First-principles data

formula & symmetry & theory & remark & maximum zone-center phonon frequency (no LO-TO splitting) [1/cm] \\
\hline
C30H36Br2N2O4 & P-1 & PET-OMAD-S+D3(BJ) (machine-learned potential) & without LO-TO splitting & 3069 \\